{"formula": "tetragonal AuIr2Hf", "sg": "P4/mmm", "xc": "r²SCAN", "unscreened plasma energy of free electrons [eV]": 4.37, "least unscreened plasma energy over polarisations [eV]": 3.96, "lowest plasmon [eV]": 13.68, "sunlight absorbed by an opaque piece [%]": 45, "daylight through a 10 nm film [%]": 18, "width of hyperbolic range [eV]": 0.00}
{"formula": "Hf2NbCo", "sg": "P4/mmm", "xc": "r²SCAN", "volume [Å³/atom]": 18.0}